Compound, Method, Work of separation [J/m2], Shortest film–substrate distance [Å], Dipole potential step across the interface [eV]
cubic CdSe(110) covered by cubic HoNiSb(110), r2SCAN+rVV10, 1.78, 2.47, -0.82
tetragonal MnF₂(101) covered by rhombohedral InF₃(011̄2), r2SCAN+rVV10, 1.27, 2.02, 2.46